First-principles data

Ba₂IrNiZn₆ (R-3m) by GGA-PBEsol => average volume per atom 21 Å3/atom
BBaF₅ (Pmn2₁) by GGA-PBEsol => calculated smallest direct gap 7.894 eV
As₃Nb₇P₅Ta (C2) by r²SCAN => lattice parameter along the a axis 10.69 angstrom, lattice parameter b 11.57 angstrom, lattice constant c 4.785 angstrom
Sr5Pd2Sn (Fmmm), neutral Sr vacancy (3-fold site), 32-atom cell, from the pure elements by r2SCAN+D3(BJ)-ATM => E_form 1.5 eV